Computed values

Q: What does DFT (r2SCAN) give for hexagonal Mg₃MnN₃ (#194)?
A: The Neel temperature is 75 K, the mean field temperature is 116 K, the Curie Weiss temperature is -168 K, the magnon bandwidth is 38 meV and the fastest magnon speed is 16 km/s.

Q: What does DFT (r2SCAN) give for YCoGe (P4/nmm)?
A: The magnetic moment is 0.00 μB/atom.